DFT results

Formula, Symmetry, Theory, Remark, net magnetization [μ_B/atom]
perovskite potassium copper fluoride, "I4/mcm, tetragonal", revPBE, in its own antiferromagnetic order, 0.00
Nb3Ir, Pm-3n, r2SCAN+rVV10, -, 0.00